Calculated properties

Within r²SCAN+rVV10, the etch step *Zn + *OH + HI(g) → *Zn-I + H2O(g) (HI turning OH into H2O, with its I going to Zn) on amorphous InGaZnO4 with 6.9 OH per nm² (1.16 nm² cell) (remark: one patch of a glass that a learned potential made; the surface is metastable, as it has a lower form) is found to have a length of the new Zn-I bond in the product of 2.76 Å. An inhibitor layer of p-toluidine (bound by toluidine + OH* → C7H8N* + H2O) on a-SiO2 slab with 4.1 surface OH per nm² (1.45 nm² supercell) was studied in HSE06-D3(BJ)//r²SCAN+rVV10 (remark: r2SCAN+rVV10 missed its lab check on layers' densities and losses; one patch of a glass that a learned potential made; the slab has a lower form; this layer may not form), where its reaction energy per added molecule (from 0 to 0.7 per nm²) equals -0.11 eV, its reaction energy per added molecule (from 0.7 to 1.4 per nm²) equals -0.02 eV, its reaction energy per added molecule (from 1.4 to 2.1 per nm²) equals -0.04 eV and its reaction energy per added molecule (from 2.1 to 2.8 per nm²) equals 0.12 eV. Within r²SCAN+rVV10 on rev-vdW-DF2 geometries, an ordered monolayer of the thiol C11H24S (R-SH → RS* + ½ H2, R = undecyl) on pristine Mo(110) (molecular coverage 4.77 nm⁻², 1 per periodic cell) (remark: not checked against measurements) is found to have a reaction energy per molecule (from the uncoated surface and the gas, negative if favourable) of -3.49 eV and a work function of the uncoated surface of 4.76 eV. Within optB88-vdW//rev-vdW-DF2, the decomposition of surface-bound BNB to surface-bound BN and boron adatom on Ru(0001) (remark: not checked against measurements) is found to have a reaction energy (each species adsorbed separately) of 0.65 eV.